Relaxed structures from a DFT study of Be on In's site next to P on In's site in InP (F-43m)

They can include metastable forms and reference structures, such as a clean host or a free molecule. Learned potentials proposed many of the starting structures, and made any amorphous part.

A periodic cell (BeIn126P129, charge +1), relaxed in r2SCAN:
256
Lattice="-11.8135 11.8135 11.8135 11.8135 -11.8135 11.8135 11.8135 11.8135 -11.8135" pbc="T T T"
In 11.841 8.949 -8.911
In 8.956 11.827 -8.948
P 7.381 7.385 -7.38
P 13.275 7.426 -7.415
P 10.34 10.344 -7.387
In 11.813 5.933 -5.924
In 17.714 5.91 -5.911
In 8.867 8.867 -5.911
In 5.94 11.814 -5.939
In 8.868 14.754 -5.932
P 13.289 4.445 -4.443
P 4.426 7.377 -4.426
P 10.329 7.382 -4.428
P 7.384 10.337 -4.432
P 4.447 13.284 -4.444
In 11.816 2.963 -2.962
In 8.845 5.895 -2.958
In 14.783 5.895 -2.955
In 5.907 8.858 -2.957
In 11.815 8.862 -2.956
In 2.965 11.806 -2.964
In 8.848 11.827 -2.955
In 5.882 14.796 -2.961
In 2.951 5.899 -2.945
P 7.385 1.479 -1.475
P 13.287 1.482 -1.478
P 4.396 4.398 -1.461
P 10.335 4.431 -1.48
P 16.268 4.408 -1.481
P 1.482 7.386 -1.469
P 7.369 7.369 -1.476
P 13.298 7.378 -1.483
P 4.433 10.334 -1.475
P 10.327 10.34 -1.481
P 1.482 13.279 -1.478
P 7.362 13.313 -1.479
P 4.376 16.3 -1.488
P 1.315 1.333 -1.295
Be 0.123 0.013 0.014
In 5.915 0.016 0.016
In 11.814 0.011 0.011
In 2.896 2.899 -0.006
In 14.777 2.945 -0.002
In 8.862 2.96 0.005
In 0.004 5.904 0.004
In 5.89 5.887 0.003
In 11.818 5.905 -0.01
In 2.965 8.857 0.011
In 8.85 8.857 -0.011
In -0.004 11.804 0.002
In 5.9 11.82 -0.002
In 2.941 14.778 -0.009
P 1.315 -1.295 1.333
P 22.334 1.257 1.257
P 1.466 16.3 1.425
P 4.341 19.247 1.412
P 7.385 -1.476 1.479
P 13.287 -1.478 1.483
P 4.426 1.481 1.481
P 10.34 1.498 1.498
P 16.26 1.466 1.467
P 1.474 4.42 1.477
P 7.389 4.437 1.49
P 13.292 4.429 1.475
P 19.247 4.376 1.451
P -1.478 7.382 1.478
P 4.447 7.381 1.498
P 10.335 7.382 1.467
P 1.481 10.336 1.48
P 7.381 10.337 1.475
P -1.481 13.287 1.483
P 4.422 13.305 1.47
P 7.358 16.267 1.466
P -1.473 19.22 1.496
In 2.896 -0.006 2.9
In 14.777 -0.003 2.946
In -0.015 2.85 2.851
In 17.748 2.939 2.939
In 14.785 5.892 2.94
In 11.813 8.862 2.925
In 8.847 11.828 2.941
In -0.004 14.797 2.928
In 5.898 14.78 2.949
In 2.938 17.751 2.943
In 11.816 -2.962 2.963
In 8.862 0.004 2.96
In 5.904 2.955 2.955
In 11.817 2.982 2.982
In 2.951 5.897 2.953
In 8.867 5.918 2.962
In -0.001 8.857 2.952
In 5.93 8.861 2.98
In -2.967 11.813 2.969
In 2.955 11.819 2.952
In -2.958 17.723 2.962
P 13.289 -4.443 4.446
P 4.396 -1.461 4.398
P 10.335 -1.481 4.431
P 16.268 -1.481 4.408
P 1.474 1.477 4.421
P 7.389 1.49 4.437
P 13.292 1.475 4.429
P 19.247 1.45 4.376
P -1.458 4.371 4.371
P 4.442 4.438 4.438
P 16.259 4.419 4.419
P -4.421 7.374 4.423
P 1.475 7.378 4.426
P 13.29 7.387 4.413
P -1.475 10.339 4.429
P 4.436 10.34 4.438
P 10.341 10.337 4.414
P 1.476 13.313 4.411
P 7.38 13.299 4.43
P -1.479 16.247 4.431
P 4.416 16.262 4.413
P 10.347 4.488 4.488
P 7.437 7.398 4.487
P -4.456 13.279 4.454
In 11.813 -5.924 5.933
In 17.714 -5.912 5.91
In 8.845 -2.958 5.896
In 14.783 -2.955 5.895
In 2.951 -2.945 5.9
In 0.004 0.003 5.904
In 5.89 0.003 5.887
In 11.818 -0.01 5.905
In 14.785 2.939 5.892
In 2.951 2.953 5.897
In 8.867 2.961 5.918
In -5.889 5.893 5.893
In -0.004 5.869 5.87
In 5.912 5.917 5.917
In 11.872 5.95 5.95
In -2.946 8.853 5.903
In 2.944 8.86 5.904
In 8.888 8.93 5.949
In -5.938 11.806 5.944
In 0.001 11.827 5.894
In 5.906 11.826 5.912
In -2.962 14.765 5.91
In 2.953 14.779 5.901
In 14.73 8.806 5.95
In 11.748 11.789 5.952
P 7.381 -7.38 7.385
P 13.275 -7.416 7.426
P 4.426 -4.427 7.378
P 10.329 -4.428 7.382
P 1.482 -1.469 7.386
P 7.369 -1.476 7.37
P 13.298 -1.483 7.378
P -1.478 1.478 7.382
P 4.447 1.498 7.382
P 10.335 1.467 7.382
P -4.421 4.422 7.374
P 1.475 4.426 7.378
P 13.29 4.412 7.388
P 7.437 4.487 7.398
P -7.361 7.386 7.387
P -1.468 7.364 7.364
P 4.424 7.385 7.386
P -4.421 10.337 7.384
P 1.471 10.342 7.377
P 7.388 10.35 7.416
P -1.474 13.295 7.38
P 4.429 13.296 7.386
P -4.458 16.22 7.391
P 10.512 7.584 7.584
P 13.117 10.173 7.579
In 14.73 5.95 8.806
In 11.841 -8.911 8.949
In 8.867 -5.912 8.867
In 5.907 -2.957 8.858
In 11.815 -2.956 8.862
In 2.965 0.011 8.857
In 8.85 -0.012 8.857
In 11.813 2.925 8.862
In -0.001 2.952 8.858
In 5.93 2.98 8.861
In -2.946 5.903 8.854
In 2.944 5.904 8.86
In 8.888 5.948 8.93
In -5.885 8.869 8.869
In -0.001 8.852 8.852
In 5.888 8.863 8.863
P 11.802 8.911 8.911
In -2.945 11.817 8.864
In 2.946 11.816 8.858
In 8.954 11.754 8.865
In -5.947 14.738 8.871
In 5.947 14.733 8.866
In -8.956 11.816 9.012
P 13.117 7.578 10.173
P 10.34 -7.387 10.344
P 7.385 -4.432 10.338
P 4.433 -1.476 10.335
P 10.327 -1.481 10.34
P 1.481 1.48 10.336
P 7.381 1.475 10.337
P -1.475 4.429 10.339
P 4.436 4.438 10.34
P 10.341 4.414 10.338
P -4.421 7.384 10.337
P 1.471 7.377 10.342
P 7.388 7.415 10.35
P -7.368 10.34 10.34
P -1.469 10.339 10.339
P 4.423 10.34 10.34
P 10.655 10.292 10.292
P 7.45 13.235 10.33
In 8.956 -8.948 11.827
In 5.94 -5.939 11.814
In 2.965 -2.964 11.806
In 8.848 -2.956 11.828
In -0.004 0.002 11.804
In 5.9 -0.002 11.821
In 8.847 2.941 11.828
In -2.967 2.969 11.813
In 2.955 2.952 11.819
In -5.938 5.944 11.806
In 0.001 5.894 11.827
In 5.906 5.912 11.826
In 11.748 5.951 11.79
In -2.945 8.864 11.818
In 2.946 8.858 11.816
In 8.954 8.865 11.754
In -8.956 9.012 11.816
In 5.929 11.802 11.802
P 7.45 10.329 13.235
P 4.447 -4.444 13.285
P 1.482 -1.478 13.279
P 7.362 -1.479 13.313
P -1.481 1.482 13.287
P 4.422 1.47 13.305
P 1.476 4.41 13.313
P 7.38 4.429 13.299
P -1.474 7.38 13.295
P 4.429 7.385 13.297
In -5.947 8.87 14.738
In 5.947 8.866 14.733
In 8.868 -5.932 14.755
In 5.882 -2.961 14.796
In 2.942 -0.01 14.778
In -0.004 2.927 14.797
In 5.898 2.949 14.78
In -2.962 5.91 14.765
In 2.953 5.901 14.779
P -1.479 4.43 16.247
P -4.458 7.39 16.22
P 4.376 -1.489 16.3
P 1.466 1.425 16.3
P 4.416 4.413 16.262
In -2.958 2.962 17.724
In 2.938 2.943 17.751
P 4.341 1.412 19.248
P -1.473 1.495 19.22

A periodic cell (BeIn126P129, net moment 1 μB), relaxed in r2SCAN:
256
Lattice="-11.8135 11.8135 11.8135 11.8135 -11.8135 11.8135 11.8135 11.8135 -11.8135" pbc="T T T"
P 13.294 7.382 -7.382
P 10.353 10.331 -7.392
In 11.813 5.904 -5.906
In 8.859 8.86 -5.912
In 14.77 8.852 -5.899
In 8.87 14.752 -5.925
P 7.364 4.421 -4.423
P 10.331 7.381 -4.431
P 7.38 10.332 -4.432
In 11.812 2.952 -2.952
In 8.849 5.902 -2.953
In 5.894 8.848 -2.957
In 2.965 11.819 -2.967
In 8.858 11.811 -2.951
In 5.902 14.774 -2.961
In 14.785 5.885 -2.948
In 11.815 8.852 -2.95
P 7.386 1.478 -1.472
P 4.363 4.362 -1.457
P 10.334 4.432 -1.477
P 16.273 4.395 -1.488
P 1.477 7.387 -1.476
P 7.354 7.36 -1.473
P 13.299 7.372 -1.478
P 4.429 10.338 -1.481
P 10.331 10.327 -1.475
P 1.483 13.29 -1.482
P 7.378 13.295 -1.481
P 4.418 16.258 -1.485
In 20.636 2.886 -0.155
In 5.912 -0.002 0
In 2.877 2.881 0.043
In 14.773 2.949 -0.004
In 8.86 2.963 0.01
In 5.869 5.872 0.004
In 11.812 5.907 0.002
In 17.734 5.879 -0.007
In 8.843 8.847 -0.001
In 2.955 8.865 0.005
In 14.772 8.851 0.002
In 0.012 11.817 0.013
In 5.905 11.815 0
In 11.813 11.811 -0.001
In 2.952 14.771 -0.001
In 5.907 17.717 0
In 2.94 20.682 0.029
P 22.251 1.358 1.228
P 16.274 1.461 1.437
P 19.236 4.364 1.428
P 7.386 -1.479 1.478
P 1.451 -1.434 1.452
P 4.426 1.46 1.487
P 10.339 1.484 1.482
P 1.467 4.444 1.468
P 7.384 4.443 1.492
P 13.293 4.428 1.473
P -1.477 7.387 1.478
P 4.433 7.387 1.484
P 10.333 7.385 1.478
P 16.256 7.367 1.472
P 1.494 10.344 1.495
P 7.379 10.335 1.475
P 13.29 10.332 1.476
P -1.483 13.29 1.484
P 4.429 13.292 1.476
P 10.336 13.287 1.475
P 7.383 16.24 1.479
P 1.471 16.252 1.472
In 20.725 -0.053 2.877
In 14.784 0.002 2.929
In 0.042 2.881 2.878
In 17.732 2.937 2.927
In 0.028 20.681 2.941
In 2.959 -0.031 2.96
In 8.861 0.005 2.954
In 5.905 2.96 2.956
In 11.812 2.97 2.964
In 2.959 5.912 2.96
In 8.855 5.937 2.983
In 14.768 5.902 2.953
In 0.004 8.865 2.956
In 5.914 8.865 2.974
In 11.805 8.868 2.96
In -2.968 11.819 2.966
In 2.984 11.813 2.985
In 8.856 11.812 2.956
In -0.002 14.771 2.953
In 5.91 14.758 2.96
In 2.956 17.714 2.957
P 7.389 -4.435 4.434
P 19.191 -4.428 4.428
P 4.442 -1.488 4.443
P 10.339 -1.473 4.428
P 16.245 -1.478 4.425
P 1.486 1.46 4.426
P 7.384 1.483 4.432
P 13.302 1.48 4.417
P 19.257 1.458 4.364
P -1.458 4.362 4.364
P 4.437 4.441 4.438
P 16.258 4.418 4.414
P 1.483 7.387 4.434
P 13.288 7.384 4.429
P -1.482 10.338 4.43
P 10.329 10.339 4.436
P 1.476 13.292 4.43
P 7.38 13.282 4.434
P 4.43 16.239 4.431
P -1.486 16.258 4.419
P 10.341 4.457 4.452
P 7.405 7.431 4.479
P 4.477 10.352 4.478
In 14.766 -2.96 5.908
In 8.863 -2.95 5.905
In 0 -0.002 5.913
In 5.914 0.004 5.915
In 11.82 0.006 5.898
In 17.752 -0.001 5.871
In 2.956 2.96 5.905
In 8.861 2.966 5.912
In 14.77 2.96 5.901
In 0.003 5.872 5.87
In 5.916 5.931 5.916
In 17.72 5.902 5.898
In 11.805 5.95 5.944
In -2.958 8.848 5.894
In 2.973 8.865 5.914
In 14.757 8.862 5.906
In -0.001 11.815 5.906
In -2.962 14.774 5.903
In 2.959 14.758 5.91
In 5.908 17.715 5.908
In 8.841 8.952 5.994
In 5.996 11.792 5.997
In 11.72 11.848 5.963
In 8.861 14.709 5.954
P 16.221 -4.456 7.394
P 4.433 -4.435 7.39
P 10.341 -4.425 7.381
P 1.477 -1.479 7.386
P 7.39 -1.476 7.39
P 13.293 -1.472 7.379
P -1.473 1.478 7.387
P 4.432 1.483 7.385
P 10.34 1.48 7.381
P 16.263 1.476 7.357
P -4.423 4.421 7.365
P 1.491 4.443 7.384
P 7.392 4.449 7.393
P 13.29 4.44 7.384
P -1.474 7.36 7.355
P 4.479 7.431 7.406
P 10.344 7.452 7.438
P -4.433 10.332 7.381
P 1.474 10.335 7.379
P 13.261 10.346 7.366
P -1.482 13.295 7.379
P 4.433 13.282 7.38
P 1.479 16.24 7.384
P 7.379 16.239 7.379
P 10.142 13.137 7.517
P 7.579 10.52 7.58
In 8.84 -5.891 8.841
In -2.954 5.903 8.849
In -0.002 8.847 8.843
In 5.993 8.952 8.842
Be 8.844 11.904 8.844
In 14.732 -5.943 8.868
In 5.904 -2.95 8.864
In 11.814 -2.946 8.859
In 2.953 0.005 8.862
In 8.866 0.005 8.866
In 0.009 2.963 8.86
In 5.912 2.966 8.862
In 11.815 2.958 8.861
In 2.982 5.937 8.856
In 8.87 5.933 8.871
In 14.743 5.937 8.865
In -5.913 8.861 8.859
In 11.777 8.988 8.93
In -2.952 11.811 8.858
In 2.955 11.812 8.857
In 5.953 14.709 8.862
In -5.926 14.752 8.87
P 7.516 13.137 10.143
P 10.32 -7.359 10.32
P 7.38 -4.425 10.342
P 4.427 -1.473 10.34
P 10.345 -1.471 10.345
P 1.481 1.484 10.34
P 7.38 1.48 10.341
P -1.478 4.432 10.334
P 10.338 4.435 10.339
P 4.451 4.457 10.342
P -4.431 7.381 10.332
P 1.477 7.385 10.334
P 13.261 7.434 10.342
P 7.437 7.452 10.345
P -1.476 10.327 10.331
P 4.435 10.339 10.33
P 10.254 10.705 10.255
P 1.474 13.287 10.337
P -7.393 10.332 10.354
In 5.962 11.848 11.721
P 11.66 11.84 11.66
In 11.798 -5.895 11.799
In 8.858 -2.946 11.815
In 5.898 0.006 11.821
In -2.953 2.952 11.813
In 2.964 2.97 11.813
In 8.86 2.958 11.816
In 0.001 5.907 11.813
In 11.809 5.923 11.81
In 5.943 5.95 11.806
In -2.951 8.852 11.816
In 2.959 8.868 11.805
In 8.929 8.988 11.778
In -0.002 11.811 11.814
P 7.378 -1.472 13.294
P 4.416 1.48 13.303
P 1.472 4.428 13.294
P 7.384 4.44 13.291
P -7.383 7.382 13.295
P -1.479 7.372 13.3
P 4.428 7.384 13.288
P 10.341 7.434 13.262
P 1.475 10.332 13.291
P 7.366 10.346 13.261
In 8.867 -5.943 14.733
In 8.864 5.937 14.744
In 5.907 -2.96 14.766
In 2.929 0.002 14.785
In -0.005 2.949 14.774
In 5.9 2.96 14.771
In -2.949 5.885 14.785
In 2.952 5.902 14.769
In -5.9 8.852 14.77
In 0.001 8.851 14.773
In 5.905 8.862 14.758
P 7.393 -4.456 16.222
P 4.424 -1.478 16.245
P 1.436 1.461 16.275
P 7.357 1.476 16.264
P -1.489 4.395 16.273
P 4.413 4.418 16.259
P 1.471 7.367 16.257
In 2.926 2.937 17.733
In -0.007 5.879 17.735
In 5.897 5.902 17.721
In 5.87 -0.001 17.753
P 4.427 -4.428 19.191
P 1.428 4.364 19.237
P 4.364 1.458 19.257
In -0.156 2.886 20.637
In 2.876 -0.053 20.726
P 1.227 1.358 22.252

A periodic cell (BeIn126P129, charge -1), relaxed in r2SCAN:
256
Lattice="-11.8135 11.8135 11.8135 11.8135 -11.8135 11.8135 11.8135 11.8135 -11.8135" pbc="T T T"
In 11.89 9.019 -8.932
P 13.312 7.483 -7.411
P 10.32 10.349 -7.418
In 11.836 5.971 -5.946
In 8.863 8.869 -5.922
In 8.873 14.749 -5.93
In 5.906 17.717 -5.906
P 7.368 4.419 -4.416
P 13.276 4.455 -4.446
P 4.425 7.373 -4.423
P 10.332 7.392 -4.435
P 16.257 7.35 -4.392
P 7.384 10.335 -4.434
P 4.441 13.298 -4.438
In 11.803 2.967 -2.964
In 8.854 5.906 -2.957
In 5.906 8.853 -2.952
In 11.822 8.872 -2.972
In 2.959 11.823 -2.958
In 8.893 11.815 -2.992
In 5.906 14.783 -2.952
In 2.949 5.883 -2.947
In 14.767 5.89 -2.935
In 2.942 17.769 -2.915
P 13.281 1.483 -1.485
P 4.379 4.372 -1.453
P 10.314 4.42 -1.47
P 16.243 4.413 -1.462
P 1.485 7.385 -1.478
P 7.359 7.354 -1.465
P 13.279 7.382 -1.478
P 4.432 10.341 -1.48
P 10.333 10.33 -1.482
P 1.484 13.301 -1.474
P 7.401 13.29 -1.503
P 4.432 16.269 -1.467
P 7.311 1.449 -1.413
P 1.48 19.268 -1.427
In 2.798 2.888 -0.051
In 8.834 2.935 0.01
In 14.762 2.943 0.009
In 20.709 2.897 -0.003
In 5.873 5.856 0.009
In 11.798 5.904 -0.002
In 17.735 5.881 0.011
In 8.846 8.847 -0.008
In 2.958 8.861 0.001
In 14.767 8.853 -0.003
In 0.026 11.824 0.028
In 5.916 11.821 -0.012
In 11.808 11.813 -0.004
In 2.955 14.785 0.005
In 0.007 17.753 0.008
In 5.804 -0.044 0.074
P 1.282 -1.078 1.283
P 22.266 1.328 1.268
P 7.357 -1.486 1.506
P 4.142 1.37 1.544
P 10.335 1.475 1.482
P 16.24 1.467 1.48
P 7.305 4.342 1.504
P 13.283 4.431 1.476
P 19.22 4.394 1.47
P 1.45 4.45 1.451
P -1.48 7.385 1.487
P 4.429 7.377 1.477
P 10.301 7.355 1.481
P 16.249 7.374 1.474
P 1.496 10.337 1.498
P 7.379 10.335 1.471
P 13.28 10.327 1.475
P -1.475 13.301 1.485
P 4.435 13.296 1.472
P 10.327 13.296 1.468
P 1.481 16.264 1.483
P -1.429 19.268 1.481
P 2.73 -0.023 2.731
In -0.052 2.888 2.799
In 17.725 -2.945 2.945
In 20.73 0.036 2.857
In 2.934 5.9 2.935
In 11.792 8.846 2.949
In 8.853 11.817 2.95
In -2.916 17.769 2.944
In 8.849 -0.001 2.957
In 14.76 -0.006 2.954
In 5.798 2.835 2.987
In 17.725 2.946 2.952
In 11.807 2.96 2.961
In -2.948 5.883 2.951
In 8.813 5.859 2.952
In 14.763 5.908 2.954
In 0 8.861 2.959
In 5.905 8.858 2.954
In -2.96 11.823 2.96
In 2.968 11.822 2.97
In 0.003 14.785 2.956
In 5.901 14.786 2.951
In 2.949 17.772 2.95
In 5.904 -2.933 3.067
P 1.543 1.37 4.143
P 19.194 -4.427 4.428
P 10.334 -1.479 4.432
P 16.242 -1.48 4.432
P 13.289 1.483 4.435
P 19.226 1.46 4.392
P -1.454 4.372 4.38
P 4.414 4.425 4.415
P 10.335 4.441 4.445
P 16.244 4.428 4.427
P -4.425 7.373 4.426
P 1.476 7.377 4.431
P 7.379 7.376 4.432
P 13.284 7.387 4.43
P -1.481 10.341 4.433
P 4.443 10.339 4.444
P 10.326 10.334 4.424
P -4.44 13.298 4.442
P 1.471 13.296 4.436
P 7.375 13.297 4.423
P -1.469 16.269 4.433
P 4.421 16.269 4.422
P 4.51 -1.444 4.512
P 7.369 1.447 4.457
In 0.072 -0.044 5.805
In 2.986 2.835 5.8
In 5.917 -5.91 5.918
In 8.877 -2.972 5.922
In 14.766 -2.959 5.91
In 3.066 -2.933 5.906
In 11.808 0.004 5.908
In 17.736 0.004 5.887
In 8.85 2.952 5.903
In 14.762 2.969 5.917
In 0.007 5.856 5.875
In 5.903 5.895 5.904
In 11.805 5.935 5.932
In -2.953 8.853 5.908
In 2.953 8.858 5.907
In 8.858 8.858 5.918
In -0.014 11.822 5.917
In 5.925 11.816 5.926
In 11.806 11.809 5.908
In -2.953 14.783 5.907
In 2.95 14.786 5.902
In 8.862 14.758 5.908
In -5.907 17.717 5.907
In 5.982 -0.097 5.984
P -1.415 1.449 7.313
P 1.503 4.342 7.306
P 10.357 -4.444 7.395
P 1.505 -1.486 7.359
P 13.292 -1.47 7.382
P 4.456 1.447 7.371
P 10.34 1.488 7.39
P -4.418 4.419 7.369
P 7.388 4.437 7.389
P 13.296 4.46 7.404
P -1.467 7.354 7.36
P 4.431 7.376 7.381
P 10.351 7.427 7.425
P -4.436 10.335 7.385
P 1.469 10.336 7.381
P 7.408 10.346 7.409
P 13.28 10.339 7.386
P -1.505 13.29 7.402
P 4.422 13.297 7.376
P 10.325 13.281 7.378
P 7.386 16.232 7.388
P 7.474 -1.508 7.475
In 0.008 2.935 8.835
In 2.951 5.859 8.814
In -0.009 8.847 8.848
In 8.862 -5.914 8.863
In 5.921 -2.972 8.878
In 11.824 -2.951 8.864
In 2.956 -0.001 8.85
In 8.912 0.007 8.913
In 5.901 2.952 8.851
In 11.816 2.97 8.865
In -2.959 5.906 8.855
In 8.864 5.927 8.865
In -5.923 8.869 8.865
In 5.917 8.858 8.86
In 11.787 8.949 8.94
In -2.993 11.815 8.895
In 2.948 11.817 8.855
In 8.92 11.789 8.921
In -5.931 14.749 8.875
In 5.906 14.758 8.863
P 10.329 -7.39 10.33
P 4.431 -1.48 10.335
P 1.481 1.475 10.336
P 7.389 1.488 10.342
P -1.471 4.42 10.315
P 4.444 4.441 10.336
P 10.344 4.451 10.345
P -4.437 7.392 10.333
P 1.48 7.355 10.302
P -7.42 10.349 10.321
P -1.484 10.33 10.335
P 4.423 10.334 10.327
P 7.377 13.281 10.327
P 7.394 -4.444 10.359
P 10.376 -1.479 10.378
P 7.423 7.427 10.353
P 10.488 10.517 10.49
Be 11.742 -11.74 11.744
In 11.791 -5.893 11.793
In 8.863 -2.951 11.825
In 5.907 0.004 11.809
In -2.965 2.967 11.804
In 2.96 2.96 11.809
In 8.864 2.97 11.818
In -0.003 5.904 11.799
In 5.93 5.935 11.806
In -5.947 5.971 11.837
In 2.947 8.846 11.793
In -2.974 8.872 11.824
In 8.938 8.949 11.788
In -0.005 11.813 11.81
In 5.906 11.809 11.807
In -8.934 9.019 11.891
P 7.381 -1.47 13.294
P 4.434 1.483 13.291
P 1.475 4.431 13.284
P -4.447 4.455 13.278
P 7.402 4.46 13.297
P -1.48 7.382 13.28
P 4.428 7.386 13.286
P -7.412 7.483 13.313
P 1.474 10.327 13.282
P 7.385 10.338 13.281
In 5.909 -2.959 14.767
In 2.953 -0.006 14.762
In 0.007 2.943 14.763
In 5.916 2.969 14.764
In -2.936 5.89 14.768
In 2.952 5.908 14.764
In -0.005 8.853 14.768
P 4.43 -1.48 16.243
P 1.479 1.467 16.241
P -1.463 4.413 16.244
P 4.425 4.428 16.245
P 1.473 7.374 16.25
P -4.393 7.35 16.258
In 2.943 -2.945 17.726
In 5.885 0.004 17.738
In 2.951 2.946 17.726
In 0.009 5.881 17.736
P 4.427 -4.427 19.196
P 4.391 1.46 19.227
P 1.468 4.394 19.222
In 2.855 0.036 20.732
In -0.004 2.897 20.71
P 1.267 1.328 22.268
